{"compound": "LiLa5Si4ON10", "space_group": "P1", "method": "DFT-r2SCAN", "density [g/cm³]": 5.60, "energy above competing phases [meV/atom]": -18, "cohesive energy [eV/atom]": 6.02}
{"compound": "Gd4GaTe3", "space_group": "P2/c", "method": "DFT-r2SCAN", "shear modulus [GPa]": 34, "Young's modulus [GPa]": 86}
{"compound": "CdSb2O4(1 1 0) surface", "space_group": "P4_2/mbc", "method": "DFT-r2SCAN", "ionization energy [eV]": 6.26}
{"compound": "Lu5Se6S2", "space_group": "P4332", "system": "(111) surface", "method": "r2SCAN+rVV10", "surface energy [J/m²]": 0.75}
{"compound": "PbSm2ZrO7", "space_group": "P-4m2", "method": "DFT-r2SCAN", "formation energy [eV per atom]": -3.04}
{"compound": "Ag3F4(11-26) surface", "space_group": "R-3m", "method": "r2SCAN+rVV10", "work function [eV]": 6.41}
{"compound": "Zr3AsSe", "space_group": "Pnma", "method": "DFT-r2SCAN", "formation energy [eV per atom]": -1.22}
{"compound": "Ta2Mo2GaB4", "space_group": "Immm", "system": "(001) surface", "method": "DFT-r2SCAN", "remark": "on (001), O next to Mo, H to Ga and Mo", "energy of H2O's fragments side by side in r2SCAN [eV]": -0.97}
{"compound": "wurtzite indium(III) phosphide", "method": "r2SCAN+rVV10", "magnetic moment [μB per atom]": 0.00}
{"compound": "MgInAlSnSb4", "space_group": "P222", "method": "r2SCAN+rVV10", "volume [Å³ per atom]": 32.9}
{"compound": "LiCaAlN2", "space_group": "P2_1/c", "method": "DFT-r2SCAN", "density [g/cm³]": 2.98, "energy above competing phases [meV/atom]": 23, "cohesive energy [eV/atom]": 4.57}
{"compound": "Cu5GaRuV6O23", "space_group": "P2_1", "method": "r2SCAN+U+rVV10", "calculated band gap [eV]": 0.57}
{"compound": "TiMnAl2", "space_group": "P4/mmm", "method": "DFT-r2SCAN", "volume [Å³ per atom]": 14.9}
{"compound": "Ag4MgCd8In3Se15I", "space_group": "Pm", "method": "DFT-r2SCAN", "magnetic moment [μB per atom]": 0.00}
{"compound": "Ca3GeI2", "space_group": "C2/m", "method": "r2SCAN+rVV10", "bulk modulus [GPa]": 27}
{"compound": "Bi8In3IrTa4O27S", "space_group": "P1", "method": "DFT-HSE06", "formation energy [eV per atom]": -1.75}
{"compound": "HgAsP(11-20) surface", "space_group": "R3m", "method": "r2SCAN+rVV10", "remark": "perhaps lowered by a distortion", "surface energy [J/m²]": 0.67}
{"compound": "SrPt3Al2", "space_group": "P6/mmm", "system": "(11-21) surface", "method": "DFT-r2SCAN", "work function [eV]": 3.96}
{"compound": "KBa4Sr3Ir4Ta4O24", "space_group": "P-43m", "method": "DFT-r2SCAN", "volume [Å³ per atom]": 13.0}
{"compound": "Cd2SCl2", "space_group": "P-3m1", "method": "DFT-HSE06", "calculated band gap [eV]": 3.02}
{"compound": "Ga3AsS3", "space_group": "Pmn2_1", "method": "DFT-r2SCAN", "bulk modulus [GPa]": 41}
{"compound": "Gd2V2O2Se3(2 0 -3) surface", "space_group": "C2/m", "method": "DFT-r2SCAN", "ionization energy [eV]": 3.84}
{"compound": "Ti2Zn5Al", "space_group": "I4/mmm", "method": "DFT-r2SCAN", "formation energy [eV per atom]": -0.29}
{"compound": "EuWO4", "space_group": "I41/a", "method": "DFT-r2SCAN", "formation energy [eV per atom]": -2.86}